RhNbZr2(1 1 0) surface [P4/mmm, tetragonal], film 11.6 angstroms in thickness; r2SCAN+SOC; γ_surf: 1.9 J/m²
HfSc3 [Pmmn, orthorhombic]; DFT (PBEsol); average volume per atom: 23 Å3/atom
Fe5Co3 [I4/mmm], (100) surface, 5.9 Å film; MEAM (force field); γ_surf: 2.4 J/m²
SnCaP2O8 [C2/m, monoclinic], As_P, 1 out of 6; hybrid DFT (HSE06); computed widest band gap in the vicinity of the Fermi level: 5.285 eV; computed highest occupied to lowest unoccupied eigenvalue gap: 5.285 eV
PtTiSe3Te [P3m1, trigonal], neutral Se_Te, 24-atom host supercell, chemical potentials taken from the elemental phases; HSE06+D3(BJ) (remark: doubtful: it includes the strain energy of another functional's geometry); formation enthalpy: -0.1 eV
Y2CaSe4(1 1 0) surface [Imma, orthorhombic], film 8.7 angstroms in thickness; DFT (r2SCAN); electron affinity: 3.3 eV
ordered CdS0.5Se0.5 [Pmm2, orthorhombic], neutral Vac_Cd (site 2 of 6), 32-atom supercell; hybrid DFT (HSE06); computed widest band gap in the vicinity of the Fermi level: 1.814 eV; computed highest occupied to lowest unoccupied eigenvalue gap: 0.000 eV
Sn2PdPt3La2(11-20) surface [P3m1, trigonal], film 11.5 angstroms in thickness; r2SCAN+SOC (remark: doubtful: it includes the strain energy of another functional's geometry); γ_surf: 1.1 J/m²
Al5Cu [P4/mmm, tetragonal]; HISS; computed energy gap: 0.0 eV
Cs2SiH6(11-20) surface [P-3m1, trigonal], film 11.5 angstroms in thickness; hybrid DFT (HSE06); electron affinity: 1.6 eV
Ca3La3Pd4 [C2]; DFT (r2SCAN); a: 11.21 Å; cell parameter along the b axis: 11.48 Å; c: 4.165 Å
Al5InN5As [P3m1, trigonal]; DFT (r2SCAN); D(E) averaged from about 0.4 eV below to about 0.4 eV above E_F: 0.098 states/eV per atom
V3Al [P4/mmm], Fe substituting for V (9-fold site), 1 in 24; DFT (r2SCAN) (remark: doubtful); D(E) averaged from about 0.4 eV below to about 0.4 eV above E_F: 0.579 states/eV per atom; spin polarization near the Fermi level: 4.17 %; net spin magnetisation per cell: 3.669 μ_B; largest on-site spin moment: 2.441 μ_B
Au6Zr2Sc(1 0 0) surface [C2/m, monoclinic], film 8.6 angstroms in thickness; MACE-MPA-0 (machine-learned potential); γ_surf: 1.6 J/m²
Pb3Mg2S4Se(11-20) surface [R-3m, rhombohedral], film 4.0 angstroms in thickness; HSEsol; VBM depth below vacuum: 5.8 eV
Al12Mo2NbTi [I4/mmm, tetragonal], neutral Nb_Al (next to 8 Al, 2 Mo, 1 Nb and 1 Ti), 32-atom supercell; hybrid DFT (HSE06); D(E) averaged from about 0.4 eV below to about 0.4 eV above E_F: 0.258 states/eV per atom
pyrite LiO2(0 0 1) surface, film 4.8 angstroms in thickness; DFT (PBEsol); workfunction: 5.4 eV
NbV4W5 [P4/mmm], (110) surface, 8.7 Å film; DFT (r2SCAN); γ_surf: 3.0 J/m²
NbAlO4(0 1 0) surface [C2/c, monoclinic], film 5.0 angstroms in thickness; hybrid DFT (HSE06); computed energy gap: 4.9 eV
V2CaO5 [P2_1/m, monoclinic], Ag_V, 1 out of 8; PBEsol+DMFT; maximum long-time d-shell magnetic moment in the paramagnetic phase: 0.984 μ_B; maximum equal-time d-shell moment: 1.604 μ_B
ordered Sr0.75Ca0.25Al2 [P3m1, trigonal], Sn_Al (site 1 of 4), 1 out of 24; DFT (r2SCAN); a: 5.831 Å; c: 9.478 Å; mean distance between the dopant and its 6 nearest neighbours: 3.050 Å; ΔV/V (per-atom volumes): 0.903 %
MoSrF6 [R-3, rhombohedral]; DFT (PBEsol); bulk modulus B: 42 GPa
SnZrSe4 [P2_1/m, monoclinic], ultrathin sheet, thickness of 2 layers; HSE06+D3; computed energy gap: 1.4 eV
α-AgGaO2 [R-3m], Al substituting for Ag, 1 in 7; DFT (PBEsol); substitution energy E_sub: -1.1 eV